DFT results

crystal  space group  case  method  remark  result
Au6In3Sb2  No. 14  (001) facet, t_film = 4.9 Å  HSE06  doubtful: the cells may differ in a second way, such as a distortion that only some of them made, so their differences needn't come from the stated change  density of states within about 0.2 eV of the Fermi level 0.192 states/eV per atom
Ta6RhPt5  Immm  (001) surface, 11.8 Å film  r2SCAN  -  density of states within about 0.2 eV of the Fermi level 0.797 states/eV per atom
ScPd4Ga2Al  No. 166  (10-10) facet, t_film = 3.8 Å  r2SCAN  -  density of states within about 0.2 eV of the Fermi level 0.477 states/eV per atom
Hf6In2N  No. 164  (0001) facet, t_film = 20.4 Å  r2SCAN  -  density of states within about 0.2 eV of the Fermi level 0.966 states/eV per atom
MgCo3Al2  P4/mmm  (110) surface, 4.0 Å film  HSE06  -  density of states within about 0.2 eV of the Fermi level 0.151 states/eV per atom; spin polarisation near the Fermi level 73.75 %; largest spin moment on one atom 1.838 μB
LaTiSb2  No. 129  -  HSEsol  -  density of states within about 0.2 eV of the Fermi level 0.524 states/eV per atom
YCuSi  No. 194  -  HSE06  -  density of states within about 0.2 eV of the Fermi level 0.322 states/eV per atom
Sc2PdCu2  No. 139  (110) facet, t_film = 11.6 Å  r2SCAN+SOC  -  density of states within about 0.2 eV of the Fermi level 0.572 states/eV per atom
Sc5Bi4Se  No. 139  (110) facet, t_film = 11.7 Å  HSE06  -  density of states within about 0.2 eV of the Fermi level 0.222 states/eV per atom
TaCu5  -  (101) thin film, t_film ≈ 10 Å, surface ∥ parent {301}_tet, Ag replacing the outermost Cu  HSE06  -  density of states within about 0.2 eV of the Fermi level 0.400 states/eV per atom
Sc2SnN  No. 166  (11-20) facet, t_film = 6.5 Å  HSE06  -  density of states within about 0.2 eV of the Fermi level 0.447 states/eV per atom
CaMgSb  No. 139  -  LDA  -  density of states within about 0.2 eV of the Fermi level 0.257 states/eV per atom
LaSnSe  No. 129  (100) facet, t_film = 16.7 Å  HSE12  doubtful  density of states within about 0.2 eV of the Fermi level 0.253 states/eV per atom
Sc2Ta3C4  No. 12  -  HSE12  -  density of states within about 0.2 eV of the Fermi level 0.223 states/eV per atom
Zn3Al  P4/mmm  (110) surface, 9.8 Å film  mBEEF  -  density of states within about 0.2 eV of the Fermi level 0.408 states/eV per atom
MgSc2O  No. 160  -  HSE06  -  density of states within about 0.2 eV of the Fermi level 0.593 states/eV per atom; mean Fermi velocity 3.618 10⁵ m/s